Calculated properties

Mn2AlSi (P4/mmm), (110) surface, 4.1 Å film by GGA-PBEsol -> work function 4.79 eV
ordered SrMg0.5Zn0.5 (R3m), (11-20) surface plane, film thickness 9.5 Å by GGA-PBEsol -> work function 2.96 eV
Sc3HfPd4 (R-3m), (11-20) surface plane, film thickness 6.9 Å by HSE -> work function 3.61 eV
MoRu3Al2 (P4/mmm), (1 1 0) surface plane, film thickness 8.4 Å by HSEsol -> work function 4.88 eV
Sn3TeSe8, I substituting for Se (next to 3 Sn) in a sheet, 1 in 24 by GGA-PBEsol -> work function 5.07 eV
Sc6SiSe5, (010)-oriented slab, t_film ≈ 12 Å, surface ∥ parent {110}_cubic, outermost Sc → Y by r²SCAN -> work function 2.59 eV
gamma-LiFeO2 (I41/amd), (001) surface, 6.1 Å film by r²SCAN+rVV10 -> work function 4.54 eV
Nb2PtAl3 (P6_3/mmc), (10-10) surface plane, film thickness 13.5 Å by BEEF-vdW -> work function 4.15 eV
NbCrN (P4/nmm), (1 0 1) surface plane, film thickness 8.3 Å by HISS -> work function 4.21 eV
RuNi3Al4 (P4/mmm), (1 1 0) surface plane, film thickness 4.2 Å by r²SCAN -> work function 4.84 eV
HfZr2STe5 (Cm), two-dimensional crystal, 2L by optB88-vdW (remark: doubtful) -> work function 5.06 eV
MgZr2Ir3 (P4/mmm), (1 0 1) surface plane, film thickness 12.4 Å by GGA-PBEsol -> work function 3.68 eV
WTe2, Bi substituting for Te in a sheet, 1 in 24 by HLE17 -> work function 5.81 eV
ZnAl (P4/nmm), (1 0 0) surface plane, film thickness 9.8 Å by GGA-PBEsol (remark: doubtful) -> work function 4.18 eV
Ge11C (C2), (1 0 0) surface plane, film thickness 4.1 Å by r²SCAN (remark: doubtful) -> work function 4.69 eV
VHf3NbC5 (Imm2), (010) surface, 4.5 Å film by rev-vdW-DF2 -> work function 3.51 eV
Hf4C2AsSe (P-6m2), (11-20) surface plane, film thickness 5.1 Å by r²SCAN+SOC -> work function 3.75 eV
Sc2InSe (R-3m), (11-20) surface plane, film thickness 7.3 Å by r²SCAN -> work function 3.32 eV
Y3AlSe2 (Immm), (001) surface, 6.3 Å film by r²SCAN+rVV10 -> work function 2.96 eV
Ag4CuAl3 (P2/m), (1 1 0) surface plane, film thickness 12.3 Å by HSEsol -> work function 4.59 eV
Ta4W, (100)-oriented slab, t_film ≈ 7 Å, surface ∥ parent {210}_cubic, outermost Ta → Nb by r²SCAN -> work function 3.93 eV
NbMoSe3Te (Pmn2_1), two-dimensional crystal, thickness 1 layer by vdW-DF-cx (remark: doubtful) -> work function 5.52 eV
HfRhAs, (10-10)-oriented slab, ~11 Å thick, indexed on the ordered crystal's axes, outermost Hf replaced by Cr by HSE -> work function 4.41 eV
LaAg2Si2 (I4/mmm), (100) surface, 4.3 Å film by HSE -> work function 3.68 eV